Simulation summary

According to AM05, BaGa2Sr in P21/m has a density of states within about 0.4 eV of the Fermi level of 0.763 states/eV per atom.
At the DFT-HSE06 level, Mn3B in I-42m shows a density of states within about 0.4 eV of the Fermi level of 0.766 states/eV per atom.